Computed values

LiF in Fm-3m; DFT-r2SCAN; mass per unit volume 2.71 g/cm³; energy relative to competing phases -764 meV atom⁻¹; atomization energy per atom 4.40 eV atom⁻¹; vs experiment: density 2.64 g/cm³ (cubic, 298 K), cohesive energy 4.45 eV per atom (from formation heats)
SrCsP in P4/nmm; DFT-r2SCAN; mass per unit volume 3.57 g/cm³; energy relative to competing phases -63 meV atom⁻¹; atomization energy per atom 2.87 eV atom⁻¹